Simulation summary

When a sheet of NbS2 is calculated with LDA, the electron work function is 5.60 eV.

We ran LDA on a 2D slab of GeSb2Se4 (2L, θ = 0°, Se aligned over a deeper Se atom) (remark: doubtful) and found that its electron work function is 5.74 eV.